Calculated properties

## LuKCs$_2$H$_6$ (Fm$\bar{3}$m)
DFT-r2SCAN results
density ρ: 3.77 g/cm^3
crystal binding energy relative to isolated atoms: 2.47 eV per atom

## Ir$_4$BaCsAs$_4$ (P4/mmm)
DFT-r2SCAN results
bulk modulus B$_0$: 72 GPa

## Ga$_2$GeSe$_2$ (P3m1)
r²SCAN+rVV10 results
bulk modulus B$_0$: 35 GPa

## Ni$_3$LaGe$_3$ (C2/m)
DFT-r2SCAN results
density ρ: 7.82 g/cm^3
energy above the convex hull of competing phases: 46 meV/atom
crystal binding energy relative to isolated atoms: 4.75 eV per atom
DOS at E$_F$: 0.52 per eV per atom

## RhW (P4/mmm)
DFT-r2SCAN results
net magnetization: 0.0 μ_B/atom

## GaYCaSe$_4$ (Pnma)
r²SCAN+rVV10 results
net magnetization: 0.0 μ_B/atom

## W$_4$VGe$_2$Si (101) surface (I4/mcm)
DFT-r2SCAN results
specific surface energy: 2.1 J/m^2

## Hf$_9$Mg$_2$LiN$_{12}$ (P$\bar{3}$m1), point defect $\mathrm{H_{i}}$
DFT-r2SCAN results
binding energy E$_b$ of one inserted H atom: -1.50 eV
relaxation volume of one H interstitial: 3.2 Å^3
net spin moment change of the simulation cell after inserting one hydrogen atom: 0.00 μB

## Hf$_4$Sc$_6$C$_8$Te (P2/m)
DFT-r2SCAN results
volume: 15 Å^3/atom

## ZrCuCsSe$_3$ (Cmcm)
DFT-HSE06 results
calculated bandgap: 1.0 eV

## WO$_2$ (10$\bar{1}$) surface (P2$_1$)
r²SCAN+U results
specific surface energy: 2.0 J/m^2

## B$_5$C$_2$N$_5$ (Cm)
DFT-r2SCAN results
bulk modulus B$_0$: 132 GPa

## Hf$_4$Bi$_2$N$_3$ (P$\bar{3}$m1)
DFT-r2SCAN results
net magnetization: 0.0 μ_B/atom

## Zr$_3$O$_5$Cl$_2$ (C2/m)
DFT-HSE06 results
calculated bandgap: 4.9 eV

## Nb$_2$KrF$_{12}$ (P$\bar{1}$)
DFT-HSE06 results
calculated bandgap: 5.6 eV

## Cu$_4$RaSe$_3$ (Cmcm)
DFT-r2SCAN results
enthalpy of formation: -0.7 eV per atom